Simulation summary

With rVV10, we obtain for dicopper telluride (Cu₂Te) [Cmcm] a cell volume per atom of 20 Å^3/atom. Calculations on TiRhGe [P6₃/mmc] with PET-OMAD-S (machine-learned potential) yield a cell volume per atom of 14 Å^3/atom. With HSE06, we obtain for Au₅Ga₂Sn₂ [P1̄] a cell volume per atom of 20 Å^3/atom. Calculations on Y3Pd3Zn2Cd [Amm2] with PET-MAD-S 1.6 (machine-learned potential) yield a cell volume per atom of 20 Å^3/atom. Calculations on SnPb₅SeTeS₄ [Pm] with PBEsol yield a cell volume per atom of 27 Å^3/atom. With PET-OMat-S (machine-learned potential), we obtain for Ti2V10Cr3Mo [Pmmm] a cell volume per atom of 14 Å^3/atom. Calculations on InAu2Sb [Pmmn] with PBEsol yield a cell volume per atom of 22 Å^3/atom. With MS2, we obtain for Ra₂TeH₂ [I4/mmm] a cell volume per atom of 29 Å^3/atom. Calculations on CdHg2STe2 [Cmc21] with HSE06 yield a cell volume per atom of 32 Å^3/atom. Calculations on Au₃InSb₂ [Cmcm] with PET-OMat-S (machine-learned potential) yield a cell volume per atom of 24 Å^3/atom. With r2SCAN, we obtain for Mg3ZnBi2Sb2N8 [P1] a cell volume per atom of 15 Å^3/atom. With HSE06+D3(BJ), we obtain for Bi₃SbSe₄Cl₄ [Cm] a cell volume per atom of 28 Å^3/atom. With PBEsol, we obtain for Rb₄AlIn₅ [I4mm] a cell volume per atom of 36 Å^3/atom. Calculations on Pt₄Pd₄Bi [I4/mmm] with PET-MAD-S 1.6 (machine-learned potential) yield a cell volume per atom of 16 Å^3/atom. Calculations on LaCdGa2Al4 [P4/mmm] with WC yield a cell volume per atom of 20 Å^3/atom. Calculations on Ta4Nb2Mo [Cmmm] with r²SCAN+SOC yield a cell volume per atom of 18 Å^3/atom.